DFT results

Calculations on Ni4Ti3Zr2 (space group P21/c, no. 14) with r2SCAN yield a resistivity times mean free path along worst axis of 26.7 ×10⁻¹⁶ Ω m².

With r2SCAN, we obtain for Cu2Ni3Ba (space group P6/mmm, no. 191) a resistivity times mean free path along worst axis of 22.3 ×10⁻¹⁶ Ω m² and a spin polarisation of current of 19 %.